Calculated properties

Ba2MnO4(001) surface (I4/mmm, #139), 13.1 Å film / HSE03 (remark: not the ground state) / net magnetic moment: 0.4 μB/atom
Ga2MnNi3(11-20) surface (P-3m1, #164), 8.1 Å film / GGA-PBEsol / net magnetic moment: 0.7 μB/atom
CoCuAl3 (R3m) / HSE / net magnetic moment: 0.4 μB/atom
Fe3Ni2(100) surface (Pmna, #53), 6.0 Å film / GGA-PBEsol / net magnetic moment: 1.9 μB/atom
Co2PtNi3Al6 (P2/m), (100) surface, 6.1 Å film / AM05 / net magnetic moment: 0.0 μB/atom
ordered VMoS2Te0.5Se1.5 (Pm, #6) / HSE06+D3(BJ) / net magnetic moment: 0.2 μB/atom
La2PdPt, thin (11-20)-oriented layer, about 8 Å thick ({110} on the underlying cubic axes), with Gd for the outermost La / HSEsol / net magnetic moment: 1.9 μB/atom
Pd2NiAu (R-3m), (10-10) surface, 4.0 Å film / GGA-PBEsol / net magnetic moment: 0.4 μB/atom